First-principles data

amorphous InGaZnO4, Ga atom (bonded to 4 O and 1 H; to 4 O without the defect; 1.71 Å from the defect) at interstitial H (charge -1; as H on metal; nearest metals Zn at 1.7 Å, Ga at 1.7 Å, Zn at 2.7 Å, Ga at 3.2 Å and Ga at 3.2 Å) by r2SCAN meta-GGA (remark: such values missed their lab check; a learned potential made the glass; usually not the lowest form at this charge) → ⁷¹Ga NMR quadrupolar coupling parameter C_Q 17.8 MHz, quadrupole asymmetry parameter η 0.58